Simulation summary

With ωB97M-V without VV10//ωB97X-D3(BJ), we obtain for gaseous TiCl3(OiPr) (name: trichloro(isopropoxo)titanium) a dipole moment μ of 4.08 D.
Calculations on gaseous cyclo[CH(CH2CH3)CH2CH2CH2CH2] with PBE0-D3(BJ) yield a molecular dipole moment of 0.07 D, a highest occupied molecular orbital (HOMO) level of -8.59 eV, a theoretical energy gap between the HOMO and LUMO of 8.46 eV, a zero-point energy of 518.2 kJ mol⁻¹ and a standard molar entropy S°_m(298 K) of 367 J/(mol K).
Calculations on a free pair of neutral manganese and antimony atoms (lowest electronic state located, positive if the negative end points away from Sb) with scalar-relativistic r2SCAN yield a dipole moment with the atoms 2.2 Å apart of -3.30 D and a dipole moment with the atoms 2.4 Å apart of -3.63 D.
Calculations on gaseous Mn(C5Me5)2 with PBE0-D3(BJ) yield a molecular dipole moment of 0.00 D, an energy of the highest-lying occupied molecular orbital of -4.80 eV, a theoretical HOMO/LUMO gap, ΔEH-L of 4.04 eV, a ZPE of 1169.5 kJ mol⁻¹, an absolute entropy at 298 K (standard state) of 688 J/(mol K) and a strongest IR band position (harmonic) of 3035 cm-1.
With PBE0-D3(BJ), we obtain for gaseous CuCl(PMe3) a molecular dipole moment of 8.98 D, an energy of the highest-lying occupied molecular orbital of -6.77 eV, a theoretical HOMO/LUMO gap, ΔEH-L of 6.15 eV, a ZPE of 304.3 kJ mol⁻¹, an absolute entropy at 298 K (standard state) of 403 J/(mol K) and a strongest IR band position (harmonic) of 978 cm-1.
With PBE0-D3(BJ), we obtain for gaseous MoO3 a molecular dipole moment of 4.78 D, an energy of the highest-lying occupied molecular orbital of -9.13 eV, a theoretical HOMO/LUMO gap, ΔEH-L of 4.44 eV, a ZPE of 23.6 kJ mol⁻¹, an absolute entropy at 298 K (standard state) of 284 J/(mol K) and a strongest IR band position (harmonic) of 989 cm-1.
With ωB97M-V without VV10//ωB97X-D3(BJ), we obtain for gaseous Ge(vinyl)4 (name: tetravinylgermane) a dipole moment μ of 0.17 D.
With ωB97M-V without VV10//ωB97X-D3(BJ), we obtain for gaseous LaCl3(OMe2) (name: trichloro(dimethyl ether)lanthanum) a dipole moment μ of 4.86 D.
Calculations on gaseous AsH2(OMe) with PBE0-D3(BJ) yield a molecular dipole moment of 1.31 D, an energy of the highest-lying occupied molecular orbital of -7.90 eV, a theoretical HOMO/LUMO gap, ΔEH-L of 7.27 eV, a ZPE of 151.1 kJ mol⁻¹, an absolute entropy at 298 K (standard state) of 296 J/(mol K) and a strongest IR band position (harmonic) of 2116 cm-1.
With scalar-relativistic r2SCAN, we obtain for a free pair of neutral oxygen and cesium atoms (lowest electronic state located, positive if the negative end points away from Cs) a dipole moment with the atoms 1.8 Å apart of 4.19 D and a dipole moment with the atoms 2 Å apart of 5.45 D.
With PBE0-D3(BJ), we obtain for gaseous Ru(guan)2 (guan: N,N'-diisopropyl-2-dimethylamidoguanidinato) a molecular dipole moment of 0.00 D, an energy of the highest-lying occupied molecular orbital of -4.46 eV, a theoretical HOMO/LUMO gap, ΔEH-L of 3.55 eV, a ZPE of 1524.0 kJ mol⁻¹, an absolute entropy at 298 K (standard state) of 820 J/(mol K) and a strongest IR band position (harmonic) of 1533 cm-1.
Calculations on gaseous Se(NMe2) (name: (dimethylamido)selenium) with ωB97M-V without VV10//ωB97X-D3(BJ) yield a dipole moment μ of 2.55 D.
With PBE0-D3(BJ), we obtain for gaseous MoO2(tBu-amd)2 (tBu-amd: N,N'-di-tert-butylacetamidinato) a molecular dipole moment of 4.08 D, an energy of the highest-lying occupied molecular orbital of -5.90 eV, a theoretical HOMO/LUMO gap, ΔEH-L of 4.42 eV, a ZPE of 1599.4 kJ mol⁻¹, an absolute entropy at 298 K (standard state) of 835 J/(mol K) and a strongest IR band position (harmonic) of 1617 cm-1.
Calculations on an isolated pair of neutral S and Co atoms (lowest electronic state found, positive if the Co end is positive) with scalar-relativistic r2SCAN yield a dipole moment with the atoms 1.8 Å apart of 3.61 D.
Calculations on gaseous SiI3OCH3 with PBE0-D3(BJ) yield a molecular dipole moment of 1.50 D, a highest occupied molecular orbital (HOMO) level of -7.56 eV, a theoretical energy gap between the HOMO and LUMO of 5.60 eV, a zero-point energy of 121.0 kJ mol⁻¹ and a standard molar entropy S°_m(298 K) of 437 J/(mol K).
With scalar-relativistic r2SCAN, we obtain for a free pair of neutral sodium and scandium atoms (lowest electronic state located, positive if the negative end points away from Sc) a dipole moment with the atoms 0.4 Å apart of 2.09 D, a dipole moment with the atoms 0.45 Å apart of 0.64 D, a dipole moment with the atoms 0.5 Å apart of 0.21 D, a dipole moment with the atoms 0.6 Å apart of 0.82 D, a dipole moment with the atoms 0.7 Å apart of 2.84 D and a dipole moment with the atoms 0.8 Å apart of 2.32 D.
With scalar-relativistic r2SCAN, we obtain for an isolated pair of neutral Te and Au atoms (lowest electronic state found, positive if the Au end is positive) a dipole moment with the atoms 0.4 Å apart of -0.94 D, a dipole moment with the atoms 0.45 Å apart of -1.28 D, a dipole moment with the atoms 0.5 Å apart of -1.41 D, a dipole moment with the atoms 0.6 Å apart of -2.64 D, a dipole moment with the atoms 0.7 Å apart of -2.34 D and a dipole moment with the atoms 0.8 Å apart of 0.27 D.
With ωB97M-V without VV10//ωB97X-D3(BJ), we obtain for gaseous TiCl2(NEt2) (name: dichloro(diethylamido)titanium) a dipole moment μ of 4.14 D.
Calculations on gaseous Si(OH)3(OC(O)(CH3)) with ωB97X-D3(BJ) yield a μ of 2.76 D.
With ωB97M-V without VV10//ωB97X-D3(BJ), we obtain for gaseous MgMe(OH) (name: hydroxo(methyl)magnesium) a dipole moment μ of 0.10 D.
With scalar-relativistic r2SCAN, we obtain for an isolated pair of neutral Mg and La atoms (lowest electronic state found, positive if the La end is positive) a dipole moment with the atoms 1.2 Å apart of 3.97 D, a dipole moment with the atoms 1.3 Å apart of 4.12 D, a dipole moment with the atoms 1.4 Å apart of 4.19 D, a dipole moment with the atoms 1.5 Å apart of 4.35 D, a dipole moment with the atoms 1.6 Å apart of 4.52 D and a dipole moment with the atoms 1.8 Å apart of 4.45 D.
With scalar-relativistic r2SCAN, we obtain for an isolated pair of neutral H and W atoms (lowest electronic state found, positive if the W end is positive) a dipole moment with the atoms 1.3 Å apart of 1.31 D and a dipole moment with the atoms 1.4 Å apart of 1.43 D.
Calculations on gaseous CH3NOSi (SMILES O=C=N[SiH3]) (from the crystal with space group Pnma, 4 formula units per primitive cell) with rev-vdW-DF2 yield a μ of 2.23 D, a lowest normal-mode frequency (harmonic) of 11 cm-1 and an average Si–N bond length of 1.716 Å.
Calculations on gaseous Ni(Me-amd)2 (Me-amd: N,N'-dimethylacetamidinato) with PBE0-D3(BJ) yield a molecular dipole moment of 0.00 D, an energy of the highest-lying occupied molecular orbital of -4.96 eV, a theoretical HOMO/LUMO gap, ΔEH-L of 4.73 eV, a ZPE of 689.1 kJ mol⁻¹, an absolute entropy at 298 K (standard state) of 563 J/(mol K) and a strongest IR band position (harmonic) of 1615 cm-1.
Calculations on gaseous TiF4(OMe2) with PBE0-D3(BJ) yield a molecular dipole moment of 4.84 D, an energy of the highest-lying occupied molecular orbital of -9.10 eV, a theoretical HOMO/LUMO gap, ΔEH-L of 6.73 eV, a ZPE of 241.8 kJ mol⁻¹, an absolute entropy at 298 K (standard state) of 427 J/(mol K) and a strongest IR band position (harmonic) of 768 cm-1.
With PBE0-D3(BJ), we obtain for gaseous OCHCHCO a molecular dipole moment of 2.47 D, a highest occupied molecular orbital (HOMO) level of -7.80 eV, a theoretical energy gap between the HOMO and LUMO of 5.93 eV, a zero-point energy of 113.0 kJ mol⁻¹ and a standard molar entropy S°_m(298 K) of 295 J/(mol K).
Calculations on gaseous InCl2(OSiMe3) with PBE0-D3(BJ) yield a molecular dipole moment of 1.59 D, an energy of the highest-lying occupied molecular orbital of -8.19 eV, a theoretical HOMO/LUMO gap, ΔEH-L of 5.67 eV, a ZPE of 307.5 kJ mol⁻¹, an absolute entropy at 298 K (standard state) of 496 J/(mol K) and a strongest IR band position (harmonic) of 937 cm-1.
Calculations on gaseous GeOCl2 (name: dichlorooxogermanium) with ωB97M-V without VV10//ωB97X-D3(BJ) yield a dipole moment μ of 2.86 D.
Calculations on gaseous RhH(SiH3)Cl3 with ωB97X-D3(BJ) (remark: a ground state's spin is unsure; a species has a lower, rearranged form) yield a μ of 6.36 D.
Calculations on gaseous BiI with PBE0-D3(BJ) (remark: spin-orbit coupling is treated only roughly) yield a molecular dipole moment of 2.26 D, an energy of the highest-lying occupied molecular orbital of -6.08 eV, a theoretical HOMO/LUMO gap, ΔEH-L of 3.11 eV, a ZPE of 1.1 kJ mol⁻¹, an absolute entropy at 298 K (standard state) of 274 J/(mol K) and a strongest IR band position (harmonic) of 179 cm-1.
Calculations on gaseous NiOBr (name: bromooxonickel) with ωB97M-V without VV10//ωB97X-D3(BJ) yield a dipole moment μ of 0.71 D.
Calculations on gaseous SiBr (name: bromosilylidyne radical) with ωB97M-V without VV10//ωB97X-D3(BJ) yield a dipole moment μ of 0.91 D.